1. SnSi4C3Ge2 in R3m, (11-20) surface, 5.3 Å film: WC vacuum work function 4.4 eV